Calculated properties

am-InGaZnO4, O atom (bonded to 2 In and 2 Ga at 1.88 to 2.63 Å), quenched structure 7, no defects
functional: HSE06 on r²SCAN geometries
remark: such values missed their lab check; a learned potential made the glass
¹⁷O C_Q: -3.05 MHz